Relaxed structures from a DFT study of these cases:
- a Ga dangling bond (backed by three N) with added Br near the interface of SiO2 on the polar faces of GaN
- a Ga dangling bond (backed by three N) near the interface of SiO2 on the polar faces of GaN

They can include metastable forms and reference structures, such as a clean host or a free molecule. Learned potentials proposed many of the starting structures, and made any amorphous part.

A periodic cell (BrGa79H5N75O73Si33, charge -1, net moment 1 μB), relaxed in HSE06:
266
Lattice="11.4786 0 0 -0.4415 11.4701 0 0.483 -0.349 25.1699" pbc="T T T"
N 2.262 8.875 0.428
N 8.43 7.238 0.492
N 4.556 11.133 0.592
N 9.337 4.213 0.689
N 6.213 4.908 0.735
N 3.188 5.759 0.703
N 0.079 6.505 0.705
N 5.382 8.031 0.674
N 1.842 0.479 0.843
N 0.97 3.497 0.84
N 10.669 9.59 0.814
N 7.678 10.37 0.815
N 10.268 1.22 0.898
N 7.15 1.95 0.889
N 4.067 2.753 0.962
Ga 10.215 7.762 1.247
Ga 4.037 9.367 1.208
Ga 3.678 0.91 1.335
Ga 7.974 5.467 1.259
Ga 1.841 7.083 1.256
Ga 7.162 8.569 1.315
Ga 0.984 10.111 1.317
Ga 6.719 0.135 1.373
Ga 8.927 2.463 1.428
Ga 2.72 4.025 1.435
Ga 11.079 4.765 1.355
Ga 4.959 6.227 1.367
Ga 0.52 1.733 1.489
Ga 5.836 3.214 1.523
Ga 9.407 10.915 1.475
N 8.001 5.525 3.244
N 1.846 7.064 3.229
N 10.193 7.798 3.226
N 4.039 9.338 3.2
N 6.695 0.147 3.325
N 3.629 0.917 3.308
N 11.089 4.749 3.304
N 4.932 6.279 3.302
N 7.133 8.56 3.259
N 0.968 10.092 3.267
N 0.529 1.708 3.4
N 8.89 2.471 3.372
N 5.814 3.222 3.43
N 2.713 4.005 3.363
N 9.354 10.872 3.393
Ga 1.862 0.408 3.941
Ga 0.064 6.547 3.892
Ga 8.447 7.289 3.933
Ga 5.359 8.071 3.918
Ga 2.296 8.83 3.915
Ga 10.679 9.565 3.926
Ga 4.486 11.103 3.947
Ga 10.229 1.201 3.997
Ga 7.131 1.925 4.003
Ga 4.031 2.703 3.998
Ga 0.943 3.504 3.991
Ga 9.318 4.272 3.958
Ga 6.259 5.025 3.986
Ga 3.164 5.796 3.952
Ga 7.57 10.338 3.958
N 0.057 6.543 5.849
N 1.839 0.413 5.878
N 10.214 1.198 5.929
N 7.102 1.938 5.932
N 4.019 2.712 5.942
N 0.933 3.492 5.915
N 9.305 4.278 5.9
N 6.236 5.03 5.929
N 3.167 5.785 5.893
N 8.429 7.305 5.887
N 5.358 8.066 5.88
N 2.287 8.829 5.863
N 10.669 9.579 5.865
N 7.546 10.341 5.901
N 4.474 11.108 5.901
Ga 0.526 1.692 6.532
Ga 8.867 2.484 6.52
Ga 11.083 4.763 6.535
Ga 1.825 7.044 6.509
Ga 10.2 7.805 6.519
Ga 0.956 10.104 6.504
Ga 9.326 10.854 6.491
Ga 6.676 0.152 6.567
Ga 3.59 0.912 6.555
Ga 5.794 3.243 6.566
Ga 2.692 4.011 6.552
Ga 7.986 5.539 6.597
Ga 4.917 6.3 6.598
Ga 7.107 8.568 6.581
Ga 4.044 9.327 6.559
N 8.836 2.491 8.435
N 1.822 7.029 8.432
N 0.952 10.114 8.435
N 9.314 10.861 8.415
N 6.667 0.162 8.517
N 3.578 0.914 8.505
N 0.526 1.677 8.471
N 5.778 3.259 8.511
N 2.662 4.014 8.483
N 11.075 4.743 8.47
N 10.18 7.815 8.459
N 7.089 8.576 8.546
N 4.037 9.326 8.509
N 7.963 5.543 8.551
N 4.912 6.304 8.564
Ga 10.181 1.206 8.966
Ga 7.094 1.967 9.137
Ga 3.99 2.741 9.075
Ga 9.304 4.249 9.127
Ga 0.054 6.544 9.075
Ga 2.239 8.804 9.082
Ga 10.664 9.611 9.051
Ga 7.579 10.365 9.148
Ga 1.819 0.39 9.169
Ga 0.912 3.464 9.153
Ga 3.133 5.778 9.188
Ga 8.429 7.321 9.206
Ga 4.46 11.109 9.152
Ga 6.206 5.018 9.268
Ga 5.333 8.076 9.28
N 10.144 1.239 10.837
N 3.946 2.755 10.97
N 9.293 4.228 11.044
N 0.035 6.55 10.973
N 2.208 8.775 10.968
N 10.699 9.65 10.965
N 7.068 1.97 11.082
N 0.859 3.407 11.12
N 3.144 5.74 11.117
N 7.639 10.399 11.093
N 4.441 11.123 11.129
N 1.84 0.382 11.21
N 8.428 7.337 11.183
N 6.192 4.993 11.283
N 5.305 8.124 11.302
Ga 3.634 1.011 11.607
Ga 0.371 1.58 11.639
Ga 11.059 4.784 11.642
Ga 10.257 7.858 11.621
Ga 9.455 10.961 11.55
Ga 6.694 0.177 11.705
Ga 8.861 2.449 11.657
Ga 5.679 3.146 11.761
Ga 2.631 3.975 11.796
Ga 8.021 5.5 11.803
Ga 1.786 7.008 11.81
Ga 3.836 9.378 11.757
Ga 7.139 8.657 11.883
Ga 0.991 9.994 11.852
Ga 4.839 6.289 11.96
O 11.048 0.407 13.08
O 4.997 2.17 13.264
H 2.608 3.832 13.322
O 2.478 9.826 13.289
O 9.065 2.071 13.429
O 11.126 5.246 13.39
O 6.679 -0.075 13.47
O 8.454 5.347 13.543
Br 11.063 8.668 13.728
O 7.329 8.985 13.67
O 4.848 6.278 13.799
Si 9.938 0.96 14.191
Si 9.845 5.311 14.339
Si 7.145 10.428 14.37
O 8.615 11.13 14.609
Si 5.075 2.484 14.857
Si 2.728 9.505 14.894
O 6.211 3.652 14.995
O 3.371 8.048 15.036
Si 4.053 6.588 15.159
O 3.769 10.674 15.199
O 3.597 2.943 15.347
O 9.947 4.053 15.338
O 9.871 6.607 15.348
O 2.855 5.489 15.356
O 10.726 1.57 15.468
O 5.547 1.288 15.839
O 1.016 3.492 15.775
O 6.335 10.371 15.785
Si 2.543 4.013 15.943
O 1.525 9.598 15.99
Si 10.96 3.063 16.072
O 7.574 5.708 16.146
Si 4.973 11.173 16.122
Si 6.95 4.203 16.316
O 4.953 6.646 16.548
Si 8.755 6.798 16.478
O 8.406 8.39 16.658
O 7.985 3.12 16.912
O 10.609 9.87 16.892
O 5.791 4.355 17.446
Si 0.663 9.585 17.36
O 2.762 4.091 17.522
Si 9.148 9.55 17.525
O 10.497 3.093 17.645
O 4.511 10.838 17.628
O 8.226 10.863 17.797
Si 5.434 5.866 17.905
O 9.304 6.376 17.944
Si 8.96 3.071 18.208
O 0.743 8.176 18.199
O 1.168 10.773 18.369
O 6.763 6.37 18.74
Si 2.882 4.862 18.908
O 4.2 5.81 18.944
O 8.727 1.712 19.031
O 9.502 9.053 19.032
Si 8.173 0.21 19.132
O 1.593 5.804 19.148
Si 8.294 5.9 19.116
Si 5.065 -0.193 19.169
O 8.53 4.293 19.201
O 6.599 0.221 19.376
O 4.181 1.148 19.393
Si 1.117 7.297 19.526
Si 1.357 -0.155 19.888
O 3.024 3.662 19.959
O 1.748 1.397 20.123
O 4.169 9.999 20.081
O 2.361 8.04 20.236
Si 3.214 2.102 20.282
Si 9.631 10.008 20.34
O 10.854 11.049 20.256
O 8.327 10.935 20.444
O 8.727 6.596 20.503
O 11.353 7.08 20.577
Si 2.951 9.364 20.948
O 1.791 10.486 20.957
Si 9.927 7.322 21.306
O 9.766 8.92 21.504
O 3.903 2.206 21.733
O 5.328 0.063 22.35
O 3.237 8.945 22.495
Si 4.804 1.488 22.839
O 9.731 6.757 22.848
O 5.74 8.969 23.398
O 4.909 4.5 23.49
O 11.057 4.58 23.544
O 2.316 5.073 23.545
O 1.107 7.656 23.499
O 9.751 2.25 23.606
O 6.011 2.259 23.598
O 8.343 4.43 23.615
O 6.987 6.594 23.636
O 1.096 1.206 23.731
O 7.762 -0.232 23.793
O 4.278 6.925 23.792
Si 2.258 8.719 23.785
O 8.344 8.661 23.764
Ga 5.581 10.703 23.781
O 9.886 10.686 23.822
Ga 0.743 5.907 23.923
Si 8.545 7.078 23.914
O 1.604 10.216 23.852
O 3.677 1.024 23.976
Si 9.766 3.785 24.039
Ga 6.585 4.027 23.963
Ga 10.827 0.922 24.1
Si 3.763 5.405 24.078
Si 5.736 7.569 24.076
Si 8.423 10.186 24.22
Si 2.276 0.287 24.26
H 7.599 1.572 25.035
H 1.464 3.095 24.989
H 11.099 9.363 24.969
H 4.636 2.435 25.12

A periodic cell (BrGa79H5N75O73Si33, charge -2), relaxed in HSE06:
266
Lattice="11.4786 0 0 -0.4415 11.4701 0 0.483 -0.349 25.1699" pbc="T T T"
N 2.299 8.88 0.427
N 8.459 7.242 0.507
N 4.594 11.145 0.587
N 9.377 4.219 0.682
N 6.248 4.915 0.728
N 3.224 5.766 0.701
N 0.115 6.511 0.704
N 5.414 8.046 0.676
N 1.886 0.493 0.838
N 1.01 3.506 0.832
N 10.708 9.599 0.81
N 7.718 10.386 0.823
N 10.31 1.226 0.889
N 7.193 1.961 0.879
N 4.109 2.76 0.948
Ga 4.073 9.381 1.214
Ga 3.72 0.92 1.34
Ga 8.012 5.468 1.264
Ga 1.877 7.091 1.259
Ga 10.255 7.771 1.253
Ga 7.198 8.583 1.324
Ga 1.025 10.123 1.317
Ga 6.757 0.15 1.375
Ga 8.971 2.469 1.427
Ga 2.762 4.031 1.433
Ga 11.118 4.772 1.357
Ga 4.997 6.236 1.365
Ga 0.561 1.743 1.486
Ga 5.877 3.222 1.517
Ga 9.451 10.925 1.479
N 8.055 5.535 3.239
N 1.895 7.08 3.224
N 10.247 7.812 3.223
N 4.09 9.354 3.197
N 6.748 0.162 3.321
N 3.681 0.932 3.304
N 11.141 4.763 3.3
N 4.982 6.293 3.295
N 7.187 8.574 3.26
N 1.021 10.107 3.262
N 0.58 1.722 3.392
N 8.945 2.482 3.366
N 5.867 3.233 3.419
N 2.764 4.018 3.354
N 9.411 10.886 3.39
Ga 1.913 0.423 3.942
Ga 0.117 6.561 3.899
Ga 8.504 7.3 3.934
Ga 5.412 8.085 3.918
Ga 2.348 8.845 3.92
Ga 10.735 9.579 3.933
Ga 4.541 11.118 3.949
Ga 10.284 1.214 4.005
Ga 7.187 1.941 4.005
Ga 4.084 2.72 3.997
Ga 0.994 3.518 3.992
Ga 9.372 4.283 3.963
Ga 6.313 5.038 3.981
Ga 3.212 5.812 3.95
Ga 7.628 10.355 3.959
N 0.124 6.562 5.847
N 1.902 0.434 5.871
N 10.28 1.213 5.93
N 7.172 1.957 5.927
N 4.083 2.736 5.93
N 0.991 3.51 5.908
N 9.371 4.293 5.898
N 6.303 5.045 5.912
N 3.223 5.808 5.882
N 8.502 7.318 5.879
N 5.426 8.084 5.87
N 2.353 8.85 5.86
N 10.739 9.598 5.864
N 7.621 10.363 5.894
N 4.544 11.129 5.895
Ga 3.654 0.934 6.546
Ga 0.592 1.712 6.544
Ga 8.938 2.5 6.532
Ga 11.148 4.786 6.546
Ga 1.888 7.069 6.528
Ga 10.273 7.825 6.533
Ga 1.026 10.126 6.518
Ga 9.401 10.869 6.508
Ga 6.75 0.17 6.567
Ga 5.86 3.262 6.562
Ga 2.75 4.035 6.551
Ga 8.051 5.553 6.599
Ga 4.979 6.311 6.581
Ga 7.184 8.588 6.568
Ga 4.112 9.347 6.559
N 8.918 2.508 8.443
N 1.891 7.068 8.444
N 1.04 10.148 8.441
N 9.405 10.877 8.427
N 6.76 0.184 8.51
N 3.656 0.944 8.48
N 0.601 1.7 8.476
N 5.854 3.279 8.497
N 2.724 4.043 8.467
N 11.145 4.773 8.47
N 8.034 5.557 8.544
N 4.984 6.31 8.526
N 10.264 7.845 8.459
N 7.19 8.603 8.515
N 4.133 9.35 8.502
Ga 10.263 1.221 8.993
Ga 7.17 1.994 9.136
Ga 4.056 2.773 9.057
Ga 9.382 4.273 9.143
Ga 0.13 6.574 9.129
Ga 2.322 8.835 9.116
Ga 10.764 9.631 9.082
Ga 4.543 11.158 9.125
Ga 1.911 0.428 9.192
Ga 0.978 3.495 9.158
Ga 3.197 5.811 9.211
Ga 8.517 7.337 9.199
Ga 5.449 8.065 9.207
Ga 7.673 10.384 9.162
Ga 6.27 5.038 9.269
N 10.223 1.239 10.861
N 4.018 2.784 10.932
N 0.077 6.571 11.004
N 2.356 8.883 11
N 10.839 9.665 10.993
N 7.136 1.998 11.078
N 0.917 3.444 11.115
N 9.357 4.237 11.058
N 3.227 5.758 11.099
N 8.489 7.349 11.146
N 7.742 10.416 11.109
N 4.553 11.178 11.101
N 1.94 0.464 11.217
N 5.453 8.086 11.206
N 6.258 5.01 11.284
Ga 4.075 9.362 11.469
Ga 0.446 1.619 11.64
Ga 9.572 10.944 11.629
Ga 6.8 0.203 11.698
Ga 3.746 1.073 11.691
Ga 8.935 2.459 11.666
Ga 5.731 3.169 11.719
Ga 11.128 4.827 11.662
Ga 10.326 7.866 11.658
Ga 2.703 4.024 11.761
Ga 8.086 5.525 11.787
Ga 1.109 10.072 11.827
Ga 7.239 8.66 11.87
Ga 4.871 6.297 11.955
Ga 1.857 7.033 12.188
O 11.024 0.385 13.122
O 4.878 2.104 13.211
H 2.671 3.829 13.282
O 9.033 2.024 13.432
O 11.123 5.161 13.442
O 6.665 0.028 13.467
O 8.452 5.404 13.548
O 1.766 9.935 13.532
O 7.126 9.017 13.653
O 4.802 6.319 13.806
Br 10.32 8.69 13.813
Si 9.89 0.915 14.216
Si 9.826 5.257 14.361
Si 7.041 10.457 14.368
O 8.52 11.122 14.666
Si 4.934 2.439 14.813
O 6.097 3.588 14.943
Si 2.455 9.498 14.898
O 3.2 8.067 14.982
O 3.62 10.616 15.043
Si 3.928 6.631 15.12
O 3.467 2.931 15.3
O 9.815 3.936 15.291
O 2.773 5.484 15.347
O 10.666 1.506 15.515
O 9.89 6.445 15.492
O 5.355 1.24 15.805
O 0.897 3.497 15.788
O 6.179 10.368 15.754
Si 2.433 4.012 15.918
Si 4.774 11.113 16.032
Si 10.852 3.018 16.077
O 7.479 5.666 16.126
O 1.484 9.56 16.194
Si 6.82 4.173 16.266
O 4.816 6.689 16.541
Si 8.69 6.709 16.506
O 8.339 8.305 16.656
O 7.831 3.086 16.899
O 10.505 9.844 16.923
O 5.636 4.355 17.365
O 2.656 4.057 17.502
Si 9.042 9.491 17.516
Si 0.534 9.562 17.465
O 4.279 10.779 17.537
O 10.351 3.073 17.646
O 8.09 10.786 17.76
Si 5.295 5.859 17.864
O 9.173 6.308 18
Si 8.807 3.025 18.19
O 0.59 8.15 18.293
O 0.992 10.759 18.484
O 6.623 6.318 18.74
Si 2.765 4.815 18.893
O 4.077 5.768 18.926
O 8.572 1.646 18.983
O 9.393 9.029 19.038
Si 4.887 -0.245 19.071
Si 8.013 0.143 19.071
Si 8.14 5.832 19.143
O 8.36 4.22 19.215
O 1.473 5.75 19.161
O 6.431 0.144 19.259
O 4.023 1.105 19.329
Si 1.004 7.237 19.569
O 2.891 3.606 19.943
Si 1.21 -0.198 20.007
O 4.002 9.975 20.027
O 1.658 1.335 20.273
Si 3.126 2.058 20.287
O 2.263 7.957 20.282
Si 9.477 9.978 20.35
O 8.154 10.887 20.404
O 10.698 11.033 20.375
O 8.594 6.519 20.536
O 11.24 7.021 20.615
Si 2.845 9.308 20.948
O 1.643 10.383 21.028
Si 9.803 7.272 21.305
O 9.596 8.866 21.494
O 3.937 2.19 21.676
O 5.349 0.054 22.337
O 3.235 8.918 22.479
Si 4.829 1.488 22.802
O 9.692 6.732 22.857
O 5.748 8.975 23.393
O 4.929 4.502 23.488
O 11.08 4.591 23.532
O 2.341 5.084 23.544
O 1.113 7.67 23.518
O 6.038 2.265 23.555
O 9.793 2.252 23.598
O 8.367 4.415 23.613
O 1.127 1.203 23.722
O 6.995 6.59 23.652
O 7.791 -0.231 23.789
O 4.299 6.931 23.795
Si 2.282 8.717 23.792
O 8.343 8.66 23.802
Ga 5.607 10.712 23.776
O 9.911 10.681 23.811
O 3.703 1.048 23.95
Ga 0.766 5.914 23.924
Si 8.546 7.078 23.943
O 1.652 10.223 23.861
Si 9.797 3.787 24.034
Ga 6.608 4.026 23.957
Ga 10.861 0.917 24.094
Si 3.789 5.411 24.081
Si 5.753 7.58 24.083
Si 8.45 10.191 24.23
Si 2.315 0.297 24.256
H 7.647 1.578 25.025
H 1.503 3.107 24.981
H 11.138 9.367 24.966
H 4.67 2.435 25.105
